With HSE06 on r2SCAN geometries, we obtain for a Ga atom (bonded to 4 O; 3.14 Å from the defect) at interstitial H (charge +1; as a hydroxyl; nearest metals Zn at 2.6 Å, Zn at 2.6 Å, Zn at 2.7 Å, In at 2.9 Å and Ga at 3.1 Å) in amorphous InGaZnO4 quenched at 270 K/ps (remark: such values missed their lab check; a learned potential made the glass) a ⁷¹Ga quadrupolar coupling constant C_Q of -25.1 MHz.